Computed values

crystal, space group, system, theory, result
Zr5Te6, P-3m1, "Hf substituting for Zr (site 4 of 4), 1 in 15", SOGGA, electronic DOS in a window of about ±0.4 eV centered on the Fermi energy 0.570 states/eV per atom
Zr3N2, R3m, "neutral N vacancy (site 2 of 2), 35-atom cell", HSE06, electronic DOS in a window of about ±0.4 eV centered on the Fermi energy 0.444 states/eV per atom
tetragonal Cr2CoB2, P4/mbm, "V_B×, 40-atom cell", EV93, electronic DOS in a window of about ±0.4 eV centered on the Fermi energy 0.991 states/eV per atom; spin polarisation in the vicinity of the Fermi level -12.05 %; total spin moment per cell 18.47 μ_B; maximum local spin moment 1.136 μ_B
Ti2CoAl3, P63/mmc, "Ru substituting for Co, 16.7% Ru", HSE06, electronic DOS in a window of about ±0.4 eV centered on the Fermi energy 0.356 states/eV per atom; spin polarisation in the vicinity of the Fermi level 0.68 %; total spin moment per cell 19.08 μ_B; maximum local spin moment 1.669 μ_B
TiCo2NiSi2, P21/m, -, LDA, electronic DOS in a window of about ±0.4 eV centered on the Fermi energy 0.685 states/eV per atom
monoclinic YCu6Ga6, C2/m, "V_Cu× (site 2 of 2), 26-atom cell", HISS, electronic DOS in a window of about ±0.4 eV centered on the Fermi energy 0.215 states/eV per atom
cubic Ni2As, Fm-3m, "Ga_As, 25% Ga", WC, electronic DOS in a window of about ±0.4 eV centered on the Fermi energy 0.712 states/eV per atom
V7Ru, Im-3m, -, HISS, electronic DOS in a window of about ±0.4 eV centered on the Fermi energy 1.034 states/eV per atom